Computed values

GGA-PBEsol gives As substituting for Si in C40 NbSi2 (P6422) (16.7% As) a density of states within about 0.4 eV of the Fermi level of 0.310 states/eV per atom.
GGA-PBEsol gives CrN (I4/mmm, #139) a density of states within about 0.4 eV of the Fermi level of 0.632 states/eV per atom and a largest spin moment on one atom of 2.133 μB. Experiment gives CrN (phase not stated) an ordered moment of 2.4 μB (for Cr, 77 K).
GGA-PBE gives N substituting for C (site 4 of 5) in Al4HfZrC5 (R3m) (20% N) a density of states within about 0.4 eV of the Fermi level of 0.083 states/eV per atom.
r²SCAN predicts that a Nb substitutional (Nb$_{In}$) in hcp In (P6$_3$/mmc, #194) (1 out of 36) has a density of states within about 0.4 eV of the Fermi level of 0.532 states/eV per atom.